Simulation summary

PBE+D3(BJ) predicts that CdTeMoO₆ (space group P-42₁m, tetragonal) has an effective mass of electrons of 1.61 m0.